formula	space group	system	functional	remark	result
ScAgV<sub>2</sub>O<sub>7</sub>	C2	-	hybrid DFT (HSE06)	-	volume 14 Å^3/atom
Mg<sub>2</sub>CdZnSe<sub>4</sub>	I-42m	-	DFT (r2SCAN)	-	harmonic mean of the directional hole effective masses 0.407 m₀
TiW<sub>2</sub>CrN<sub>4</sub>	P-6m2	-	DFT (r2SCAN)	-	volume 10 Å^3/atom
CrAl	Fd-3m	-	HISS	-	calculated minimum direct band gap 2.183 eV; maximum local spin moment 3.352 Bohr magnetons
ZrTa<sub>2</sub>Fe<sub>3</sub>	P4/mmm	-	PET-OMat-S (machine-learned potential)	-	compression modulus 185 GPa
MgCrH<sub>6</sub>	R-3	-	OFR2	doubtful: it includes the strain energy of another functional's geometry	formation enthalpy 0.2 eV atom⁻¹
ErPdAs	F-43m	-	hybrid DFT (HSE06)	-	total magnetic moment per atom 1.0 μ_B/atom
BaZn<sub>2</sub>Bi<sub>2</sub>	P-3m1	-	DFT (PBEsol)	without LO-TO splitting	highest Γ-point phonon frequency 145 cm^-1
Ni2Fe2Co3	R3m	-	MEAM (force field)	-	c<sub>44</sub> 76.99 GPa; Poisson's ratio from the Hill-averaged bulk and shear moduli 0.322; longitudinal sound velocity v<sub>l</sub> (polycrystalline) 6.069 km/s; isotropic aggregate V<sub>S</sub> 3.110 km/s; Debye temperature from elastic wave velocities 462.4 K
Sr2VS4	I4/mmm	-	hybrid DFT (HSE06)	-	total magnetic moment per atom 0.1 μ_B/atom
Cu<sub>2</sub>BiInSe<sub>4</sub>	I-42m	-	hybrid DFT (HSE06)	-	calculated bandgap 1.3 eV
LaLiCdAs<sub>2</sub>	P3m1	(0001) biaxial strain, ε = +1.5%	SCAN	-	harmonic mean of the directional hole effective masses 0.257 m₀
H<sub>4</sub>MnNBr<sub>3</sub>	P6<sub>3</sub>	-	DFT (r2SCAN)	not the ground state	formation enthalpy -0.9 eV atom⁻¹
TiIrCuAl<sub>5</sub>	P3m1	(0001) biaxial strain, ε = +2%	DFT (r2SCAN)	-	volume 16 Å^3/atom
PbMg2O3	Immm	-	DFT (r2SCAN)	-	harmonic mean of the directional hole effective masses 0.474 m₀
Si<sub>4</sub>CSn<sub>3</sub>	Pmm2	-	DFT (r2SCAN)	-	volume 22 Å^3/atom